First-principles data

Bi2Se3 (R-3m) was studied in hybrid DFT (HSE06), where its longitudinal electron mobility μn in the channel equals 232 cm²/Vs and its polar optical phonon scattering rate of channel electrons equals 45.1 per ps.
Within hybrid DFT (HSE06), S6Sb3Sc (R-3, #148) is found to have a longitudinal electron mobility μn in the channel of 5.9 cm²/Vs and a polar optical phonon scattering rate of channel electrons of 166.6 per ps.